[EAM (force field)] Pd5Pt (P-62m) (remark: without LO-TO splitting): ω_max(Γ) = 204 1/cm
[GFN1-xTB (tight binding)] trigonal Ga2Al4P5As (P3m1, no. 156) (remark: without LO-TO splitting): ω_max(Γ) = 425 1/cm
[LDA] hexagonal MnCo7 (P-6m2, no. 187) (remark: doubtful; without LO-TO splitting): ω_max(Γ) = 330 1/cm
[PET-OMat-S (machine-learned potential)] rhombohedral Sc4RhCu2Sn (R-3m, no. 166) (remark: without LO-TO splitting): ω_max(Γ) = 233 1/cm
[PET-OMAD-S (machine-learned potential)] hexagonal Zr6SiSb2 (P-62m, no. 189) (remark: without LO-TO splitting): ω_max(Γ) = 417 1/cm
[PET-OMAD-S+D3(BJ) (machine-learned potential)] Hf2Sn2S7Se (P3m1) (remark: without LO-TO splitting): ω_max(Γ) = 353 1/cm
[r²SCAN] monoclinic HfW2N3 (P21/m, no. 11) (remark: without LO-TO splitting): ω_max(Γ) = 676 1/cm
[PET-OMat-S (machine-learned potential)] tetragonal ordered Cd0.4Hg0.6Te (I-4m2, no. 119) (remark: without LO-TO splitting): ω_max(Γ) = 142 1/cm
[r2SCAN+rVV10] trigonal SnVS2Se2 (P-3m1, no. 164) (remark: without LO-TO splitting): ω_max(Γ) = 372 1/cm
[PET-MAD-S 1.6 (machine-learned potential)] monoclinic Ti5Mo3C2N2 (C2, no. 5) (remark: without LO-TO splitting): ω_max(Γ) = 707 1/cm
[PET-OMat-S (machine-learned potential)] tetragonal KMn4As3 (P4/mmm, no. 123) (remark: doubtful: it relaxed to a cell whose proportions differ from the given one's by over 8%; without LO-TO splitting): ω_max(Γ) = 302 1/cm
[HSE06] orthorhombic BaCuO2 (Cmmm, no. 65) (remark: without LO-TO splitting): ω_max(Γ) = 521 1/cm
[BEEF-vdW] ZrHfSnS6 (P3m1) (remark: without LO-TO splitting): ω_max(Γ) = 346 1/cm
[EAM (force field)] hexagonal Ti2PtAl3 (P63/mmc, no. 194) (remark: doubtful: it relaxed to a cell whose proportions differ from the given one's by over 8%; without LO-TO splitting): ω_max(Γ) = 422 1/cm
[SevenNet-0 (machine-learned potential)] rhombohedral Sr8Ir4Fe3Co (R3m, no. 160) (remark: without LO-TO splitting): ω_max(Γ) = 197 1/cm
[PET-OMAD-S (machine-learned potential)] HfTiCSi (Pm) (remark: without LO-TO splitting): ω_max(Γ) = 631 1/cm
[PET-OMAD-S (machine-learned potential)] monoclinic Hf4Pt2In5 (P2/m, no. 10) (remark: without LO-TO splitting): ω_max(Γ) = 179 1/cm
[MACE-MPA-0 (machine-learned potential)] hexagonal Ag5Si (P-62m, no. 189) (remark: without LO-TO splitting): ω_max(Γ) = 168 1/cm
[PBEsol+D3(BJ)] trigonal Ca2PbBr6 (P-31m, no. 162) (remark: without LO-TO splitting): ω_max(Γ) = 218 1/cm
[PET-OMat-S (machine-learned potential)] orthorhombic Ti2Ir5Mn (Amm2, no. 38) (remark: without LO-TO splitting): ω_max(Γ) = 252 1/cm
[MACE-MPA-0 (machine-learned potential)] cubic NiHgC6N6 (Fm-3m, no. 225) (remark: without LO-TO splitting): ω_max(Γ) = 2216 1/cm
[PBEsol] hexagonal ZrP (P63/mmc, no. 194), at the lattice parameters of NpP (remark: without LO-TO splitting): ω_max(Γ) = 293 1/cm
[PET-OMat-S (machine-learned potential)] AgCu4PdSn2 (Pmm2) (remark: without LO-TO splitting): ω_max(Γ) = 199 1/cm
[PET-OMat-S (machine-learned potential)] tetragonal Re3Pt12Co (P4/mmm, no. 123) (remark: without LO-TO splitting): ω_max(Γ) = 179 1/cm
[rVV10] triclinic C7H7N5O2S (P-1, no. 2), under 6 GPa (remark: without LO-TO splitting): ω_max(Γ) = 3476 1/cm
[PET-OMat-S (machine-learned potential)] tetragonal ordered W0.5Mo2.5Al (P-4m2, no. 115) (remark: without LO-TO splitting): ω_max(Γ) = 348 1/cm
[PET-OMat-S (machine-learned potential)] tetragonal SrCaFe2O4 (I4/mmm, no. 139) (remark: without LO-TO splitting): ω_max(Γ) = 545 1/cm
[PBEsol] tetragonal TaZnAl2 (I-4m2, no. 119) (remark: without LO-TO splitting): ω_max(Γ) = 367 1/cm
[PBEsol] tetragonal HfSiSe (P4/nmm, no. 129) (remark: without LO-TO splitting): ω_max(Γ) = 334 1/cm
[PET-MAD-S 1.6+D3(BJ) (machine-learned potential)] triclinic C18H14O2S2 (P-1, no. 2), under 2 GPa (remark: without LO-TO splitting): ω_max(Γ) = 3216 1/cm
[PET-OMat-S (machine-learned potential)] hexagonal ZrWCrC (P-6m2, no. 187) (remark: without LO-TO splitting): ω_max(Γ) = 607 1/cm
[WC] Ba6SnO8 (Fm-3m) (remark: without LO-TO splitting): ω_max(Γ) = 448 1/cm